At the r²SCAN level, CoBeB [Pna2₁] shows a magnetic moment of 0.0 μ_B/atom. According to r²SCAN, BaAu₂NbS₄ [P1] (remark: the magnetic order is undecided) has a magnetic moment of 0.0 μ_B/atom. According to r²SCAN, α-Mg₂P₂O₇ has a magnetic moment of 0.0 μ_B/atom. According to r2SCAN+rVV10, GeSeS [C2/m] has a magnetic moment of 0.0 μ_B/atom.